At the LDA (VWN) level, the (001) surface of MnS in Fm-3m (9.9-Å-thick slab) (remark: not the ground state) shows a density of states within about 0.2 eV of the Fermi level of 0.767 states/eV per atom, a spin polarisation near the Fermi level of -21.29 % and a largest spin moment on one atom of 3.828 μB. At the GGA-PBEsol level, the (100) surface of Al3Hf2 in Fdd2 (4.7-Å-thick slab) shows a density of states within about 0.2 eV of the Fermi level of 0.818 states/eV per atom. According to GGA-PBE, the (010) surface of ordered PdGe0.5Si0.5 in P21/m (3.5-Å-thick slab) (remark: doubtful) has a density of states within about 0.2 eV of the Fermi level of 0.491 states/eV per atom. According to GGA-PBE, a (010)-oriented slab of PtSi (thickness ≈ 7 Å, Ti substituted for the outermost Pt) has a density of states within about 0.2 eV of the Fermi level of 0.708 states/eV per atom, a spin polarisation near the Fermi level of 4.75 % and a largest spin moment on one atom of 0.128 μB. According to LDA, SnPbSe3 in P3m1 has a density of states within about 0.2 eV of the Fermi level of 0.252 states/eV per atom. At the LDA level, the (110) surface of Al2PdAg in Fm-3m (11.1-Å-thick slab) shows a density of states within about 0.2 eV of the Fermi level of 0.282 states/eV per atom. According to GGA-PBE, the (11-20) surface of ordered Hf0.75Ti0.25C in R-3m (4.8-Å-thick slab) has a density of states within about 0.2 eV of the Fermi level of 0.469 states/eV per atom. At the GGA-PBEsol level, the (100) surface of In2AuNi3 in I4mm (3.9-Å-thick slab) shows a density of states within about 0.2 eV of the Fermi level of 0.998 states/eV per atom. At the GGA-PBEsol level, the (111) surface of face-centered cubic Pd (6.7-Å-thick slab) shows a density of states within about 0.2 eV of the Fermi level of 2.419 states/eV per atom. According to PBE+D3(BJ), a freestanding sheet of Sn2WNbS8 in Cm (thickness 1 layer) has a density of states within about 0.2 eV of the Fermi level of 0.370 states/eV per atom. At the r²SCAN+rVV10 level, the (11-20) surface of AlAgAu in R3m (4.4-Å-thick slab) shows a density of states within about 0.2 eV of the Fermi level of 0.488 states/eV per atom. At the GGA-PBE level, the (010) surface of TaWGe2Si2 in Amm2 (9.3 Å film) shows a density of states within about 0.2 eV of the Fermi level of 0.567 states/eV per atom. At the vdW-DF-C09 level, the (100) surface of RuWN in P4/nmm (4.2-Å-thick slab) shows a density of states within about 0.2 eV of the Fermi level of 0.709 states/eV per atom. According to GGA-PBEsol, the (100) surface of alpha-WP2 (11.1-Å-thick slab) has a density of states within about 0.2 eV of the Fermi level of 0.432 states/eV per atom. According to GGA-PBEsol, the (001) surface of rock-salt ScSe (8.1-Å-thick slab) has a density of states within about 0.2 eV of the Fermi level of 0.531 states/eV per atom. At the r²SCAN level, the (100) surface of WAs2 in C2/m (12.0-Å-thick slab) shows a density of states within about 0.2 eV of the Fermi level of 0.541 states/eV per atom.